Computed values

Q: What does PW91 give for HgMgZn4S4Se2 (#8) (remark: doubtful: it includes the strain energy of another functional's geometry)?
A: The energy of mixing from HgZn5S4Se2 and HgMg5S4Se2 in the Cm structure is 4.850 meV/atom.